First-principles data

Formula  Space group  Case  Functional  Remark  Result
InCrBF6  P1  oxygen replacing fluorine (O_F) (site 4 of 6), dopant: O, 4.17%  GGA-PBEsol  -  M_tot per cell 15 μ_B; largest local magnetic moment (spin contribution) 3.046 μ_B
NbOBrI2  C2  neutral oxygen-site vacancy (V_O), 30 atoms/cell  r²SCAN+D3(BJ)-ATM  -  M_tot per cell 2 μ_B
CaGa4O7  C2/c  Ru substituting for Ga (site 2 of 2), 1 in 16  r²SCAN  -  M_tot per cell 1 μ_B
Mn2PtGe  P4/mmm  zinc replacing germanium (Zn_Ge), 1-in-8 replacement  r²SCAN+rVV10  doubtful  M_tot per cell 62.25 μ_B
GdO2  C2/m  nitrogen replacing oxygen (N_O) (4-fold site), 1-in-16 replacement  r²SCAN  doubtful: the run may have ended in a false, metastable or unconverged electronic or spin state  M_tot per cell 57 μ_B
CaMgSbI  -  silver replacing calcium (Ag_Ca) in a sheet, 1-in-8 replacement  HLE17  doubtful: the moment doesn't fit the electron count, so bands are partly filled on this k-mesh  M_tot per cell 0.556 μ_B; largest local magnetic moment (spin contribution) 0.053 μ_B
MgHgS2  Cm  gold replacing magnesium (Au_Mg) (site 2 of 2), 1-in-8 replacement  r²SCAN  -  M_tot per cell 1 μ_B; largest local magnetic moment (spin contribution) 0.258 μ_B
two-layer pseudowollastonite (CaSiO3)  C2/c  bismuth replacing silicon (Bi_Si) (site 1 of 2), 1-in-6 replacement  AK13  -  M_tot per cell 1 μ_B; largest local magnetic moment (spin contribution) 0.372 μ_B